Computed values

PET-OMat-S (machine-learned potential) gives Cd4 Pd1 Sr1 (P-6m2, no. 187) an E_f of -0.34 eV per atom. PBEsol gives Ag4 C2 O1 S5 (P1, no. 1) an isotropic shear modulus μ (Hill approximation) of 8.97 GPa, an isotropic Young's modulus in the Voigt–Reuss–Hill (VRH) scheme of 24.19 GPa, a maximum phonon frequency at Γ (simulation cell) of 1493 1/cm, a Poisson's ratio from the Hill-averaged bulk and shear moduli of 0.349, a polycrystalline P-wave velocity of 2.932 km s⁻¹ and a transverse sound velocity v_t of the polycrystalline aggregate of 1.413 km s⁻¹. OFR2 gives Au1 La1 Sn1 (F-43m, no. 216) a volume per atom of 27.3 Å³/atom. HSE06 gives MoTlOCl4 (C2) (-0.75% biaxial strain in the (100) plane) a computed band gap of 1.70 eV. PBEsol gives BaCdPt2In (F222) (remark: doubtful: it relaxed to a cell whose proportions differ from the given one's by over 8%) a volume per atom of 23.3 Å³/atom. PBEsol predicts that Al1 Cu1 Ni1 (Cmcm, no. 63) (biaxial ε_∥ = -2.4%, (010) plane) has a lowest ω_opt(Γ) (< 0 if imaginary) of 95.36 1/cm. TASK gives BeHgZn2S4 (R3m) a computed smallest direct gap of 2.100 eV. PBEsol predicts that Hf2 O9 Pb3 Sn1 (P3m1, no. 156) has a C13 of 86.29 GPa, a C33 of 206.1 GPa, a C44 of 49.11 GPa, a Poisson's ratio from the Hill-averaged bulk and shear moduli of 0.306, a polycrystalline P-wave velocity of 4.761 km s⁻¹ and a transverse sound velocity v_t of the polycrystalline aggregate of 2.518 km s⁻¹. r2SCAN predicts that Au1 Ru2 Sc3 (Cmmm, no. 65) has an E_f of -0.76 eV per atom. LDA gives Ag4 Pd1 Rh1 (Pmmm, no. 47) a volume per atom of 15.3 Å³/atom. r2SCAN+D3(BJ) predicts that In1 Sb3 Se1 Te5 (R3m, no. 160) has a volume per atom of 31.4 Å³/atom. SevenNet-l3i5 (machine-learned potential) predicts that Bi1 Cs1 F6 Hg1 (P3, no. 143) has a volume per atom of 16.5 Å³/atom. LDA gives K2CdPbO4 (P2/m) a lowest ω_opt(Γ) (< 0 if imaginary) of 82.35 1/cm. HSE06 predicts that Cd3 Hg3 S2 Se4 (P3m1, no. 156) has a volume per atom of 28.1 Å³/atom. HSE06+D3(BJ) gives rock-salt InSe (Fm-3m) a computed band gap of 0.00 eV. Experiment gives InSe (phase not stated) a band gap of 1.2 eV (approximate). PBEsol predicts that ordered Na1.5Li0.5Se (P-4m2, no. 115) has an effective mass of electrons of 0.24 m_e. r2SCAN+D3(BJ) gives AgCu2AsTe4 (I-42m) a volume per atom of 27.5 Å³/atom. PET-OMAD-S (machine-learned potential) predicts that Mg4 O7 Zn3 (I4/mmm, no. 139) (remark: without LO-TO splitting) has a top zone-centre optical mode of 627 1/cm. vdW-DF2 gives F6 Fe1 Rb1 (R-3m, no. 166) (using the RbRuF6 cell parameters) a maximum spin magnetic moment on a single atom of 2.413 μ_B. HSE12s+SOC gives WO3 (tungstia) (Pnma, no. 62) (remark: doubtful) a computed band gap of 1.71 eV. Experiment gives WO3 (P21/c) a band gap of 2.7 eV (indirect). r2SCAN+rVV10 gives Pt2 S1 Se5 Sn1 (P3m1, no. 156) (remark: without LO-TO splitting) a top zone-centre optical mode of 312 1/cm. PET-OMat-S (machine-learned potential) predicts that Ge5Si3 (Cm) (+1% biaxial strain in the (010) plane) (remark: without LO-TO splitting) has a top zone-centre optical mode of 387 1/cm. PBEsol gives Ag1 Cu1 In1 Te4 Tl1 (I-4, no. 82) an isotropic shear modulus μ (Hill approximation) of 15.54 GPa, an isotropic Young's modulus in the Voigt–Reuss–Hill (VRH) scheme of 41.83 GPa, a C11 of 58.40 GPa, a C12 of 38.75 GPa, a C13 of 39.12 GPa and a C33 of 56.64 GPa. PET-OMat-S (machine-learned potential) gives Ag1 Au1 In1 (P4/nmm, no. 129) a bulk modulus B_0 of 69 GPa.